{"compound": "bare Ge(100) p(2×2) surface with tilted dimers", "system": "surface Ge atom (bonded to 3 Ge, and to C of the adsorbate; 0.5 Å below the adsorbate-free surface's top heavy atom) beside the adsorbed product of the step MgCp2 → Mg(C5H5)* + C5H5*, surface concentration Γ = 0.78 nm⁻²", "method": "HSE06 ΔSCF on r²SCAN+rVV10 geometries", "remark": "its lab check passed, but had no case like this; a 3p hole stands in for the 3d one; the product may have lower forms", "Ge 3d5/2 core-level binding energy (CLBE, from the surface's pre-adsorption vacuum level, aligned to one measured peak) [eV]": 34.24, "Ge 3d5/2 chemical shift referenced to the substrate's own Ge 3d5/2 line [eV]": 0.42}